Computed values

ZnGa8 in I4/mmm
functional: DFT (r2SCAN)
Zn-3d N(EF) per eV per Zn atom: 0.011
Ga-4s N(EF) per eV per Ga atom: 0.13
Ga-4p N(EF) per eV per Ga atom: 0.23

tetragonal As5Cu4Zr2 in I4/mmm
functional: DFT (r2SCAN)
Zr-4d N(EF) per eV per Zr atom: 0.45
Cu-3d N(EF) per eV per Cu atom: 0.084
As-4s N(EF) per eV per As atom: 0.022
As-4p N(EF) per eV per As atom: 0.18

tetragonal Ni4Pt5Rh in P4/mmm
functional: DFT (r2SCAN)
Fermi-level density of states: 0.99 per eV per atom

Ba12P6N in R-3
functional: r²SCAN+rVV10
mean net atomic charge of Ba from Bader analysis: 1.17 e
mean net atomic charge of P from Bader analysis: -2.00 e
mean net atomic charge of N from Bader analysis: -1.91 e

trigonal F9Hg2Rb3 in P-3m1
functional: DFT (r2SCAN)
DOS effective mass md* of the conduction band: 2.0 m_0
conduction band effective density of states Nc at 300 K: 7.3e+19 cm⁻³
ΔE to next CB (same spin): 0.00 eV
mh*: 2.6 m_0
hole DOS effective mass: 4.3 m_0
effective density of states in the valence band at 300 K: 2.2e+20 cm⁻³

orthorhombic AlZnZr3 in Cmcm
functional: DFT (r2SCAN)
reflectivity for light of wavelength 450 nm: 58 %
reflectivity for light of wavelength 550 nm: 61 %
reflectivity for light of wavelength 633 nm: 58 %
reflectivity for light of wavelength 650 nm: 58 %

orthorhombic NbNiSi in Pnma
functional: DFT (r2SCAN)
mean net atomic charge of Nb from Bader analysis: 1.13 e
mean net atomic charge of Ni from Bader analysis: -0.63 e
mean net atomic charge of Si from Bader analysis: -0.51 e

triclinic BiCl6HK2 in P1
functional: r²SCAN+rVV10
formation energy: -1.5 eV atom⁻¹

CaZnGe in P-6m2
functional: DFT (r2SCAN)
ε″ (interband, 3 eV): 9.9
ε″ (interband, 5 eV): 7.8

cubic CuLaNiY in F-43m
functional: DFT (r2SCAN)
La–Cu nearest-neighbor distance: 3.04 Å
La–Ni nearest-neighbor distance: 3.04 Å
Y–Ni nearest-neighbor distance: 3.04 Å

orthorhombic Cl3OV in Pnma
functional: r²SCAN+rVV10
G: 4.0 GPa
Young's modulus: 10.5 GPa
Poisson coefficient: 0.31
D_calc: 2.33 g cm⁻³
bulk modulus B: 9.2 GPa
AU: 5.3

rhombohedral AtO6Sr2Tl in R3
functional: DFT (r2SCAN)
O 2p orbital occupancy per atom: 5.1
DOS-weighted average of E − E_VBM over occupied O 2p states: -2.67 eV

tetragonal CuNi2Zn3 in P4/mmm
functional: DFT (r2SCAN)
elastic constant C11: 224 GPa
elastic constant C12: 97.1 GPa
elastic constant C13: 148 GPa
elastic constant C33: 165 GPa
elastic constant C44: 108 GPa
elastic constant C66: 65.4 GPa

monoclinic Cl5MnSrTl in C2/c
functional: hybrid DFT (HSE06)
calculated lowest direct bandgap: 5.42 eV
bandgap calculated with spin–orbit coupling (SOC): 5.07 eV

triclinic Cu2MnO24P6V3 in P1
functional: r²SCAN+U
degree of spin polarization of the current: 100 %

orthorhombic Ge4Ir4La3 in Immm
functional: DFT (r2SCAN)
remark: metallic, and in good metals electrons carry most of the heat
B/G: 2.56
longitudinal speed of sound: 4.33 km/s
shear wave velocity: 2.20 km/s
average sound speed v_avg: 2.46 km/s
Debye temperature: 268 K
κ_min: 0.65 W/mK